crystal	space group	method	remark	formation energy per atom [eV atom⁻¹]
Ta$_6$Ni$_3$Pt	Amm2, No. 38	r2SCAN meta-GGA	-	-0.25
Zr4TiGa	P4/mmm	r2SCAN+SOC	-	-0.15
MgScAu$_2$Si$_2$	P-6m2, No. 187	DFT-LDA	-	-0.68
HfTaWMo	Cmm2	HSE06 hybrid DFT	-	0.10
CuZr3N	Pmmm	HSE06 hybrid DFT	-	-0.69
MgCdRh$_2$N$_2$	P4/mmm, No. 123	r2SCAN meta-GGA	-	0.03
HfTiS6	Pm	rVV10	-	-1.23
BAl$_3$P$_3$Sb	Pmm2, No. 25	LAK	doubtful: it includes the strain energy of another functional's geometry	-0.23